Computed values

HSE predicts that Ga<sub>3</sub>AlSb<sub>3</sub>N (space group No. 25) has a density of states within about 0.2 eV of the Fermi level of 0.072 states/eV per atom, a shear modulus (Hill average) of 37.77 GPa, a Young's modulus (Hill average) of 94.95 GPa, a Poisson's ratio (Hill average) of 0.257, a longitudinal speed of sound in a polycrystal of 4.558 km/s and a transverse speed of sound in a polycrystal of 2.607 km/s. HSE predicts that NiAs-type TiS (-3.6% strain along the [1-100] axis, no transverse cell relaxation) has a density of states within about 0.2 eV of the Fermi level of 0.257 states/eV per atom, a mean Fermi velocity of 3.627 10⁵ m/s, an energy relative to the unstrained cell of 13.29 meV/atom and a uniaxial stress, positive in tension of -9.302 GPa. optB88-vdW predicts that SrLaAu<sub>2</sub>P<sub>2</sub> (space group No. 164) (uniaxial strain ∥ [11-20]: -2.4%) has a density of states within about 0.2 eV of the Fermi level of 0.365 states/eV per atom. GGA-PBEsol gives NbTi5C6 (space group P-3m1) a density of states within about 0.4 eV of the Fermi level of 0.221 states/eV per atom, a shear modulus (Hill average) of 193.2 GPa, a Young's modulus (Hill average) of 469.8 GPa, an elastic constant C11 of 533.1 GPa, an elastic constant C12 of 140.1 GPa and an elastic constant C13 of 158.1 GPa. HSE gives MgHgZn<sub>2</sub>S<sub>4</sub> (space group No. 115) an energy of formation of -0.93 eV per atom. r²SCAN predicts that PtAg2CuAl4 (space group P3m1) has a density of 7.621 g/cm³, a mean distance to the nearest neighbour of 2.550 Å, a lattice constant a of 4.263 Å, a lattice constant c of 8.060 Å and a mean distance from the Pt site to its 11 nearest neighbours of 2.715 Å. r²SCAN gives ScCo<sub>2</sub>BSi (space group No. 42) a volume of 11.6 Å³ per atom. vdW-DF-cx predicts that LaIrAl6 (space group P4/mmm) (remark: doubtful: it includes the strain energy of another functional's geometry) has an energy of formation of -0.54 eV per atom. HSE predicts that GaB<sub>3</sub>As<sub>3</sub>Bi (space group No. 156) has a volume of 17.4 Å³ per atom. rSCAN predicts that rhombohedral LaK2RbCl6 (space group No. 146) has a theoretical band gap of 5.33 eV. HSE gives Pd<sub>6</sub>In<sub>3</sub>Hf<sub>2</sub>Ga (space group No. 65) a volume of 17.4 Å³ per atom. GGA-PBEsol predicts that Cu3In (space group I4/mmm) (remark: without LO-TO splitting) has a top optical phonon of 215 cm⁻¹.